Calculated properties

At the r²SCAN level, Ga_N in cubic WN (No. 221) (rich limits from the elemental reference phases or the onset of spontaneous vacancy formation, neglecting secondary compound phases) (remark: not checked against measurements) shows a dissolution energy of Ga from bulk Ga (W-rich) of 2.63 eV and a dissolution energy of Ga from bulk Ga (N-rich) of 3.59 eV.
According to HSE06 ΔSCF on r2SCAN geometries, a Zn atom (neighbours O at 1.97, 1.98, 1.98 and 2.01 Å; nearest metal Zn at 2.90 Å; 3.42 Å from the defect) at interstitial H (charge +1; as a hydroxyl; nearest metals Zn at 2.3 Å, In at 2.5 Å, In at 2.6 Å, In at 2.8 Å and In at 2.9 Å) in amorphous In-Zn oxide (In:Zn = 1:2) (remark: not checked against measurements; a learned potential made the glass; without the cell's charged background, about 0.2 eV higher per unit of positive charge) has a Zn 2p binding energy relative to the average for zinc in the defect-free film of 0.09 eV.
At the r2SCAN ΔSCF level, Y_Zr in tetragonal ZrSiO4 (No. 141) (charge -1, atom: Si with 4 O at 1.61 to 1.63 Å, 3.0 Å from the defect) (remark: such values missed their lab check; the frozen core may make Si's shifts 10 to 20% too large) shows a Si 2p core-electron binding energy shift (ΔCEBE) relative to the pristine lattice of -0.43 eV, an initial-state contribution to the Si 2p core-level shift relative to the perfect crystal of -0.44 eV and a core-hole screening component of the silicon 2p XPS chemical shift vs. the defect-free crystal of 0.01 eV.
According to r²SCAN, a Zn atom (bonded to 4 O; 3.71 Å from the defect) at an O vacancy holding one H (charge -1; as H on metal; the missing O was bonded to 1 In, 1 Ga and 1 Zn; nearest metals Ga at 1.5 Å, Zn at 1.9 Å, In at 2.0 Å, Zn at 3.4 Å and Zn at 3.7 Å) in amorphous multicomponent oxide with In, Ga and Zn cations in a mole ratio of 2:1:2 (remark: not checked against measurements; a learned potential made the glass; it may ionize in a larger cell; metals trap two of the electrons, and in HSE06 such forms are almost never as stable as charge +1; without the cell's charged background, about 0.2 eV higher per unit of positive charge; with the core hole its sign may differ) has an initial-state chemical shift of the Zn 1s binding energy from its mean in the defect-free film of 0.01 eV and a Zn 1s binding energy shift in the initial-state approximation, relative to the same atom without the defect of 0.17 eV.
At the r2SCAN+rVV10 level, the reaction Al* + 3 F* + 2 C2H6(g) → Al vacancy + AlF(C2H5)2(g) + 2 HF(g) at a top Al atom (originally bonded to 5 F) on α-phase AlF3(11-20) (surface unit cell of 1.39 nm²) (remark: this method missed its lab check on which materials etch) shows an overall reaction energy, normalized per atom removed of 8.29 eV.
According to LAK with a full core hole on r2SCAN geometries, a hydroxyl's O at interstitial H (charge +1) in amorphous multicomponent oxide with In, Ga and Zn cations in a mole ratio of 2:1:3 (remark: such values missed their lab check; a learned potential made the glass; some sites include a lasting rearrangement of the glass) has a standard deviation (1σ) of the O K-edge absorption centroid shift over 29 sites of 0.25 eV, a mean O K-edge XAS centroid shift for the 8 sites bonded to 2 In and 1 Zn, relative to the same atom in the defect-free structure of 1.02 eV, a mean O K-edge center-of-mass shift with respect to the defect-free structure at the same site, 3 sites bonded to 3 In of 1.12 eV, a shift of the O K-edge absorption centroid relative to the same atom without the defect, mean over the 5 sites bonded to 1 In, 1 Ga and 1 Zn of 0.83 eV, a mean O K-edge XAS centroid shift for the 5 sites bonded to 1 In and 2 Zn, relative to the same atom in the defect-free structure of 1.18 eV and a mean O K-edge center-of-mass shift with respect to the defect-free structure at the same site, 5 sites bonded to 3 Zn of 0.93 eV.
At the HISS level, the B_Si-C_Si complex in β-Si3N4 (N↑ − N↓ equivalent to 2 μB at q = +1 and 1 μB at q = 0, higher-lying local minimum at q = 0) (remark: such values missed their lab check) shows an E(q = +1, Req of q = 0) − E(q = +1, Req of q = +1) of 1.08 eV, an electron–phonon coupling strength (Huang–Rhys factor) in charge state +1, from the geometry of charge state 0 of 17, an effective vibrational quantum ħΩ at charge +1 along the generalized coordinate Q between charge states +1 and 0 of 59 meV, an E(q = 0, Req of q = +1) − E(q = 0, Req of q = 0) of 1.22 eV, an electron–phonon coupling strength (Huang–Rhys factor) in charge state 0, from the geometry of charge state +1 of 17 and an effective vibrational quantum ħΩ at charge 0 along the generalized coordinate Q between charge states +1 and 0 of 65 meV.
According to GGA-PBEsol, the band of the rock of CH3 bonded to three Ru (the higher in wavenumber of 2 such; one mode per cell) at the reacting site before the step Me* + H* → CH4 (earlier: CH4 dissociates at a bond to H) on bare Ru(0001) (1.0 nm² cell) (remark: such values missed their lab check in r2SCAN+rVV10) has a harmonic vibrational wavenumber ν̃ of 545 cm^-1.
According to r2SCAN + T-matrix and Boltzmann transport, Mn_Si in Si-I (q = +1, S = 2/2, without phonon–carrier scattering, n_def = 1×10²⁰ cm⁻³) (remark: this method missed its lab check on dopants that give free carriers; leaves out scattering by the defect's spin or reorientation) has a κph at 300 K for a 20 nm phonon-boundary scattering length of 12.7 W/m·K, a κph at 300 K for a 100 nm phonon-boundary scattering length of 23.3 W/m·K and a κph at 300 K for a 1000 nm phonon-boundary scattering length of 36.9 W/m·K.
According to PBEsol ΔSCF on HSE06 geometries, an O atom (bonded to 1 Al at 1.75 Å and 2 Zr at 2.09 to 2.13 Å; 2.3 Å from the defect's centre; 0.4 Å into the amorphous Al2O3 from the interface) at an O vacancy (charge 0; 2.0 Å into the amorphous Al2O3 from the interface) in a stack of amorphous ZrO2 film on amorphous Al2O3 (remark: atoms' shifts narrowly missed their lab check; one small model of the interface; includes this model's interface dipole) has an O 1s binding energy shift relative to the average inside the defect-free amorphous ZrO2 of 0.52 eV, an O 1s initial-state shift with respect to the average binding energy in the interior of the amorphous ZrO2 without the defect of 0.07 eV and a core-hole relaxation contribution to the O 1s chemical shift vs. the defect-free a-ZrO2 interior average of 0.45 eV.
At the r²SCAN level, an O atom (bonded to 1 In and 2 Ga; 2.97 Å from the defect) at an O vacancy holding two H (charge +2; as one H on metal and a hydroxyl; the missing O was bonded to 2 Ga and 1 Zn; nearest metals Ga at 1.9 Å, Ga at 2.2 Å, Zn at 2.6 Å, Ga at 3.0 Å and Ga at 3.6 Å) in amorphous multicomponent oxide with In, Ga and Zn cations in a mole ratio of 1:4:1 (remark: not checked against measurements; a learned potential made the glass; without the cell's charged background, about 0.2 eV higher per unit of positive charge; with the core hole its sign may differ) shows an initial-state chemical shift of the O 1s binding energy from its mean in the defect-free film of 0.42 eV and an O 1s binding energy shift in the initial-state approximation, relative to the same atom without the defect of 0.16 eV.
At the HSE level, Mn on Zn's site in ZnTe (F-43m) (with the pure elements as reservoirs) (remark: a hybrid suits this metal reservoir poorly; not checked against measurements) shows an energy of defect formation with the Fermi level at the gap centre of -0.61 eV, a most stable charge state with the Fermi level at midgap of 0.00 e and a ΔEf(q = 0) with the Fermi energy at the VBM of -0.61 eV.
At the HSE06 ΔSCF on r2SCAN+rVV10 geometries level, a surface O atom (bonded to 2 Zr, and to Si of the adsorbate; 0.1 Å above the adsorbate-free surface's top heavy atom) beside intact adsorbed SiH2Cl2 on bare monoclinic ZrO2(-111) (coverage 0.75 per nm²) (remark: its lab check passed, but had no case like this; at best metastable, as a reacted form is lower) shows an O 1s binding energy (referenced to the vacuum level of the adsorbate-free surface, calibrated to one measured line) of 535.83 eV and an O 1s binding energy shift relative to the substrate peak of 0.65 eV.
According to PBEsol ΔSCF on r2SCAN geometries, an O atom (bonded to 2 Zr at 2.13 to 2.23 Å and 2 Hf at 2.16 to 2.23 Å; 2.8 Å from the defect's centre; 4.1 Å into the orthorhombic Hf0.5Zr0.5O2 from the electrode's outer plane that the polarization points towards) at interstitial F (2.5 Å into the orthorhombic Hf0.5Zr0.5O2 from the electrode's outer plane that the polarization points towards) in a stack of orthorhombic Hf0.5Zr0.5O2 between W(001) electrodes with 6.0 more O per nm² (remark: atoms' shifts narrowly missed their lab check; one small model of the interface; the stack has a lower, rebuilt form; includes a wider rearrangement of the stack; the shift's zero is unsure by a few tenths of an eV) has an O 1s core-level shift from the average 3–5.5 Å-from-metal line of undefected orthorhombic Hf0.5Zr0.5O2 of 0.22 eV, an initial-state part of the O 1s shift (relative to the mean line 3 to 5.5 Å from the metal in the orthorhombic Hf0.5Zr0.5O2 without the defect) of 0.13 eV and a final-state (screening) part of the O 1s shift (relative to the mean line 3 to 5.5 Å from the metal in the orthorhombic Hf0.5Zr0.5O2 without the defect) of 0.09 eV.
According to r²SCAN, an O atom (bonded to 2 In and 1 Ga; 3.94 Å from the defect) at interstitial H (charge +1; as a hydroxyl; nearest metals Ga at 2.3 Å, In at 2.4 Å, In at 2.6 Å, Ga at 2.7 Å and In at 2.9 Å) in In-Ga-O in the amorphous phase (In:Ga at. ratio 1:2) (remark: not checked against measurements; a learned potential made the glass; without the cell's charged background, about 0.2 eV higher per unit of positive charge; with the core hole its sign may differ) has an initial-state chemical shift of the O 1s binding energy from its mean in the defect-free film of -0.09 eV and an O 1s binding energy shift in the initial-state approximation, relative to the same atom without the defect of 0.24 eV.
At the RPBE//r2SCAN+rVV10 level, the ligand transfer F* + SiHCl(CH3)2 → Cl* + SiHF(CH3)2, which hands Cl to a top Y atom (originally bonded to 3 O and 3 F) on F-terminated bixbyite Y2O3(111) (3.1 F nm⁻²) (surface unit cell of 1.94 nm²) (remark: not checked against measurements; the reagent may bind far more strongly at the surface's O) shows an initial-state adsorption energy E_ads (negative values indicate binding) of 0.17 eV.
According to HSE, Co_Mg in periclase (MgO) (charge 0, spin 3/2, about D2h symmetry, nucleus: Co with 6 O at 2.12 to 2.13 Å, part of the defect and with the most spin) (remark: not checked against measurements) has a cobalt-59 electric quadrupole coupling constant eQV_zz/h of -118 MHz and a quadrupole asymmetry parameter of 0.43.
At the ωB97M-V/C-PCM//B3LYP-D4 level, the aqueous oxidation of the Ge-Ge bond of GeH3-GeH3 (a cluster model of germanium) by H2O2 (3 additional explicit water molecules, 1 M etchant, single-step oxidation) (remark: this method missed its lab check; the change with temperature is unreliable; ωB97M-V's barriers for Ge and SiGe are far above those from measured etch rates) shows a log10 of the reaction rate per bond in 1/s from the Eyring equation at 80 °C with 1 M etchant of -14.2.
At the DD-PBE0 on HSE06 geometries level, the Sc_Hf-Sn_Hf complex in monoclinic HfO2 (charge 0, spin 1/2, about C1 symmetry, nucleus: O with 2 Hf at 2.02 to 2.10 Å and 1 Sc at 2.05 Å, 2.76 Å from the atom with the most spin) shows a ¹⁷O Fermi contact term of -5.60 MHz, an anisotropic part b of the ¹⁷O hyperfine interaction (A∥ = a_iso + 2b) of -5.90 MHz, a ¹⁷O quadrupole coupling constant of 0.71 MHz and a N↑ − N↓ in the atom's Voronoi cell of 0.033 electrons.
According to HSE, Hg_Ti in antiferrodistortive SrTiO3 (charge -1, spin 1/2, about C1 symmetry, nucleus: Ti with 6 O at 1.86 to 2.03 Å, 3.95 Å from the atom with the most spin) (remark: this charge is never the stable one; some of the distortion may be the host's own) has a principal value of A(⁴⁷Ti) with the smallest magnitude of -6.74 MHz, a ⁴⁷Ti hyperfine matrix eigenvalue with the second-largest absolute value of -6.83 MHz, a ⁴⁷Ti hyperfine matrix eigenvalue with the largest absolute value of -11.7 MHz and a core spin-polarisation contribution to the ⁴⁷Ti Fermi contact term of 0.68 MHz.
According to r2SCAN+rVV10//rev-vdW-DF2, Si2Cl6(ads) → SiCl2SiCl3(ads) + Cl(ads) on Mo3Si(110) (Si termination, F precoverage 14.8 nm⁻²) (1.35 nm² surface supercell) (remark: the same calculation in rev-vdW-DF2 missed its lab check on clean surfaces' barriers; the layer has a lower arrangement that the search missed; the surface itself rearranges; counts from the reactant's rearranged layer; the top may be too high, as its layer is in a higher form than the reactant's; may include a further rebuilding of the surface; a lower path may have been missed) has an ETS relative to the gas-phase reactant of 1.85 eV.
According to HSE06 on r2SCAN geometries, AlSb (F-43m) with C on 3.12% of the Sb sites (5.4×10²⁰ cm⁻³) (periodic array of neutral dopants, at the undoped r2SCAN+rVV10 lattice, no spin-orbit coupling) (remark: not checked against measurements) has an EV − EF of 0.148 eV and an E_CBM − EF of 1.810 eV.
At the LAK with a full core hole on r2SCAN geometries level, an O atom (neighbours Ga at 1.86 Å (which has 5 O), Ga at 1.90 Å (5 O), Zn at 2.02 Å (5 O)) in amorphous multicomponent oxide with In, Ga and Zn cations in a mole ratio of 2:2:1 (defect-free, melt-quenched sample 5, broadened by 1 eV, energy scale aligned to the experimental peak of ZnO) (remark: not checked against measurements; a learned potential made the glass) shows an O K-edge absorption intensity at the top of peak 1 of 4 (as a cross section) of 1.15 Mb, an absolute height of the 2nd of 4 peaks in the oxygen K-edge absorption spectrum of 0.81 Mb, an O K-edge absorption cross section at the 3rd of 4 peaks of 0.57 Mb and an absolute height of the 4th of 4 oxygen K-edge XAS peaks of 0.48 Mb.
According to ωB97M-V/C-PCM//B3LYP-D4, SiF3(SiH3) + S(O)2(OH)(OOH) → SiF3(OSiH3) + H2SO4 (in water) (1 M undissociated species in pure water, implicit solvent only) (remark: checked against only a few measurements) has a ΔrG(25 °C) of -557.9 kJ/mol.
According to r2SCAN+rVV10, Ta(NMe2)5 adsorbed on bare GaAs(110) (undissociated, 0.74 molecules/nm²) has a shortest Ta(adsorbate)-As(surface) bond length of 2.99 Å, a shortest N(adsorbate)-Ga(surface) bond length of 2.03 Å, a maximum adsorption-induced Ta–N bond length change of 0.338 Å, a maximum adsorption-induced C–N bond length change of 0.025 Å and a maximum adsorption-induced C–H bond length change of -0.013 Å.
According to r2SCAN with a full core hole, an O atom (neighbours Ga at 1.83 Å (which has 4 O), In at 1.99 Å (4 O), Zn at 2.04 Å (4 O); 2.85 Å from the defect) at an O vacancy (charge 0; the missing O was bonded to 2 In and 1 Zn; nearest metals In at 1.8 Å, Zn at 2.1 Å, In at 2.5 Å, Ga at 3.1 Å and Ga at 3.6 Å) in low-density a-InGaZnO4 (ρ = 5.24 g/cm³) (remark: such values missed their lab check; a learned potential made the glass) has a defect-induced shift of the same atom's O K-edge onset of -0.70 eV and a ΔE_centroid (O K-edge XAS, relative to the same atom without the defect) of -0.02 eV.
At the HSE level, Ar_i in bixbyite Sc2O3 shows a dNN(Ar–O) at q = 0 of 2.42 Å, a dNN(Ar–O) at q = -1 of 2.38 Å and a dNN(Ar–O) at q = -2 of 2.36 Å.
At the harmonic transition-state theory on RPBE//rev-vdW-DF2 level, AlF3(ads) → AlF2(ads) + F(ads) on Al3Ta(110) (Al termination, C precoverage 8.6 nm⁻²) (1.4 nm² surface supercell) (remark: the layer has a lower arrangement that the search missed; the surface itself rearranges; counts from the reactant's rearranged layer; the top may be too high, as its layer is in a higher form than the reactant's; may include a further rebuilding of the surface; any barrier to entering the layer is left out) shows a log10 γ (reaction probability per gas-phase collision with the surface, no blocking by the layer, 300 °C) of 0.0.
At the TASK level, Zn_Hf point defect close to the interface of amorphous HfO2 on amorphous InGaZn4O7 (1.1 Å deep in the a-HfO2 layer measured from interface 2, bonded to 6 O) (remark: one site in one model; a metastable level in HSE06; not converged with the cell's size; the same calculation in HSE06 missed its lab check) shows a defect level (-1/-2) above EV of a-InGaZn4O7 of 0.38 eV.
At the PBEsol on HSE06 geometries level, Al on Ge's site next to N on O's site in alpha-quartz GeO2 (P3121) (charge +1, spin 1/2, about C1 symmetry, nucleus: Ge with 4 O at 1.72 to 1.88 Å, 2.92 Å from the atom with the most spin) (remark: the isotropic part lacks core polarization) shows a ⁷³Ge isotropic HF parameter a of 5.01 MHz and a ⁷³Ge anisotropic hf coupling A_aniso (A∥ = A_iso + 2A_aniso) of -0.32 MHz.
At the r²SCAN level, a Zn atom (bonded to 4 O at 1.96 to 2.03 Å) in Ga-Zn-O in the amorphous phase (Ga:Zn at. ratio 1:1) (non-defective cell, melt-quench realization 3) (remark: such values missed their lab check; a learned potential made the glass) shows a ⁶⁷Zn NMR quadrupolar coupling parameter C_Q of -13.2 MHz and a η (EFG) of 0.88.
According to LAK with a full core hole on r2SCAN geometries, an O atom (neighbours Ga at 1.82 Å (which has 4 O), Ga at 1.87 Å (4 O), Ga at 2.06 Å (5 O)) in amorphous Ga-Zn oxide (Ga:Zn = 5:1) (defect-free, quenched sample 3, 1 eV broadening, energy scale calibrated to ZnO's measured peak) (remark: not checked against measurements; a learned potential made the glass) has an O K-edge absorption intensity at the top of peak 1 of 2 (as a cross section) of 1.12 Mb and an absolute height of the 2nd of 2 peaks in the oxygen K-edge absorption spectrum of 1.03 Mb.